With PBEsol + SOC + Landauer transport, we obtain for the Σ3 (33-2)/(-1 -1 14)[1-10] asymmetric tilt grain boundary in bcc W (remark: the same calculation in r2SCAN missed its lab check) a RA product of 1.53 fΩ m², a mean electron reflectance with the (33$\bar{2}$) grain as the incident side of 54.4 %, a mean electron reflectance with the ($\bar{1}$ $\bar{1}$ 14) grain as the incident side of 55.9 % and a Landauer conductance per unit cross-sectional area of 0.3594 ×10¹⁵ S/m².